First-principles data

crystal; symmetry; case; method; net moment [μB/atom]
CoRhTiTl; No. 119; -; HISS; 0.00
PSeV; No. 71; +1.5% (001) biaxial strain; DFT (PBEsol); 0.11